Simulation summary

When a neutral tellurium monovacancy (VTe) (site 1 of 5) in BiSb3STe5 (space group Cm) (30-atom cell, μi = μi(pure element)) is calculated with PBE+D3 (remark: doubtful: it includes the strain energy of another functional's geometry), the defect formation energy is 1.44 eV.

When a neutral Na vacancy (site 3 of 3) in Na3BiO4 (space group P2/c) (32-atom cell, from the pure elements) is calculated with MACE-MPA-0 (machine-learned potential), the defect formation energy is 3.49 eV.

We ran MACE-MPA-0 (machine-learned potential) on a neutral oxygen monovacancy (VO) in Ba2ZrNbO6 (space group Fm-3m) (30-atom cell, μi = μi(pure element)) and found that its defect formation energy is 6.21 eV.

We ran GGA-PBE on a neutral lead monovacancy (VPb) (site 1 of 3) in ordered PbS0.8Se0.2 (space group C2/m) (30-atom cell, μi = μi(pure element)) (remark: doubtful: it includes the strain energy of another functional's geometry) and found that its defect formation energy is 1.84 eV.

When a neutral mercury-on-tellurium antisite (HgTe) in ordered HgSe0.5Te0.5 (space group P3m1) (36-atom cell, μi = μi(pure element)) is calculated with GGA-PBE (remark: doubtful: it includes the strain energy of another functional's geometry), the defect formation energy is 1.17 eV.

We ran GGA-PBE on a neutral nitrogen monovacancy (VN) (site 2 of 2) in orthorhombic MgSiN2 (space group Pna21) (32-atom cell, μi = μi(pure element)) (remark: doubtful: it includes the strain energy of another functional's geometry) and found that its defect formation energy is 5.46 eV.

When a neutral silicon vacancy (VSi) in Si (32-atom cell, μi = μi(pure element)) is calculated with r²SCAN (remark: doubtful: it includes the strain energy of another functional's geometry), the defect formation energy is 3.85 eV. When Si (Fd-3m) is measured, the vacancy formation energy is 3.6 eV (error 0.5 eV).

When neutral lithium in an interstitial position (Li_i) in CdZnIn4O8 (space group F-43m) (28-atom cell, μi = μi(pure element)) is calculated with PBE+D3 (remark: doubtful: it includes the strain energy of another functional's geometry), the defect formation energy is -0.47 eV.

We ran SevenNet-0 (machine-learned potential) on neutral hydrogen in an interstitial position (H_i) in Ta2Si (space group I4/mcm) (Si-rich environment, 24 atoms per supercell) and found that its defect formation energy is -0.23 eV.

When a neutral sulfur monovacancy (VS) (next to 3 Mg and 1 Zn) in MgZn3S2Se2 (space group P3m1) (32-atom cell, μi = μi(pure element)) is calculated with PET-OMAD-S (machine-learned potential), the defect formation energy is 3.80 eV.

When a neutral scandium monovacancy (VSc) (site 2 of 2) in YSc6InN8 (space group Cmmm) (32-atom cell, μi = μi(pure element)) is calculated with GGA-PBE, the defect formation energy is 9.22 eV.

We ran RPBE on neutral copper in an interstitial position (Cu_i) in SnSi2 (space group C2/m) (Sn-rich environment, 36 atoms per supercell) (remark: doubtful: it includes the strain energy of another functional's geometry) and found that its defect formation energy is 1.36 eV.

We ran PET-OMat-S (machine-learned potential) on a neutral aluminum monovacancy (VAl) (site 3 of 6) in Al3As2Sb (space group P3m1) (36-atom cell, μi = μi(pure element)) and found that its defect formation energy is 3.26 eV.

When a neutral H interstitial in InAlN2 (space group Pmn21) (32-atom cell, from the pure elements) is calculated with GGA-PBE, the defect formation energy is 1.52 eV.

When a neutral Mg interstitial in MgAu2Al (space group P63/mmc) (32-atom cell, from the pure elements) is calculated with GGA-PBE (remark: doubtful), the defect formation energy is 0.55 eV.

When a neutral titanium monovacancy (VTi) in BaTiO3 (space group Pm) (30-atom cell, μi = μi(pure element)) is calculated with MACE-MPA-0+D3(BJ) (machine-learned potential), the defect formation energy is 13.81 eV.

When a neutral nitrogen monovacancy (VN) (site 2 of 4) in ScAl5N6 (space group R3) (24-atom cell, μi = μi(pure element)) is calculated with rev-vdW-DF2 (remark: doubtful: it includes the strain energy of another functional's geometry), the defect formation energy is 5.12 eV.

When a neutral H interstitial in AlGaO3 (space group R32) (40-atom cell, from the pure elements) is calculated with PBEsol+D3 (remark: doubtful: it includes the strain energy of another functional's geometry), the defect formation energy is 2.94 eV.

When a neutral Mg-on-Si antisite in Mg2SnSiN4 (space group C2) (32-atom cell, from the pure elements) is calculated with SevenNet-l3i5 (machine-learned potential), the defect formation energy is 5.06 eV.

When a neutral tellurium monovacancy (VTe) in PtTe (space group R-3m) (Te-rich environment, 28 atoms per supercell) is calculated with PET-OMat-S (machine-learned potential), the defect formation energy is 1.96 eV.

We ran MACE-MPA-0 (machine-learned potential) on a neutral Si vacancy in ScInSi2O7 (space group C2) (33-atom cell, from the pure elements) and found that its defect formation energy is 14.09 eV.

When a neutral bismuth-on-antimony antisite (BiSb) (site 3 of 3) in BiSb3Te6 (space group Cm) (30-atom cell, μi = μi(pure element)) is calculated with PBE+D3 (remark: doubtful: it includes the strain energy of another functional's geometry), the defect formation energy is -0.23 eV.

We ran PET-OMAD-S (machine-learned potential) on a neutral nitrogen monovacancy (VN) in TaWCN (space group Pmm2) (32-atom cell, μi = μi(pure element)) and found that its defect formation energy is 3.83 eV.

When a neutral titanium monovacancy (VTi) in half-Heusler TiPtGe (24-atom cell, μi = μi(pure element)) is calculated with GGA-PBE, the defect formation energy is 3.97 eV.

When a neutral yttrium monovacancy (VY) in NaCl-type YBi (Y-rich environment, 32 atoms per supercell) is calculated with PW91 (remark: doubtful: it includes the strain energy of another functional's geometry), the defect formation energy is 3.42 eV.

When a neutral oxygen monovacancy (VO) (3-fold site) in monoclinic HfO2 (space group P21/c) (Hf-rich environment, 24 atoms per supercell) is calculated with PET-MAD-S 1.6 (machine-learned potential), the defect formation energy is 1.75 eV.

We ran PET-OMat-S+D3(BJ) (machine-learned potential) on a neutral selenium monovacancy (VSe) in ordered MoS1.75Se0.25 (space group P3m1) (48-atom cell, μi = μi(pure element)) and found that its defect formation energy is 2.84 eV.

We ran MACE-MPA-0 (machine-learned potential) on a neutral arsenic monovacancy (VAs) in InGaPAs (space group R3m) ((0001) biaxial strain ε = +1.5% (indexed on the ordered crystal's axes), 28 atoms per cell, elemental reference states) and found that its defect formation energy is 0.96 eV.

We ran GGA-PBEsol on a neutral phosphorus monovacancy (VP) (next to 3 Al and 1 Ga) in ordered Ga0.5Al0.5P (space group P3m1) (36-atom cell, μi = μi(pure element)) (remark: doubtful: it includes the strain energy of another functional's geometry) and found that its defect formation energy is 3.98 eV.

We ran GGA-PBE on a neutral Nb-on-Ta antisite in TiNb2TaC4 (space group P2/m) (32-atom cell, from the pure elements) and found that its defect formation energy is 0.12 eV.

We ran GGA-PBE on a neutral Te vacancy (site 2 of 3) in Zn2SeTe (space group P3m1) (36-atom cell, from the pure elements) and found that its defect formation energy is 2.77 eV.

When a neutral Te interstitial in GeSb2Te4 (space group R3m) (28-atom cell, from the pure elements) is calculated with rev-vdW-DF2, the defect formation energy is 2.25 eV.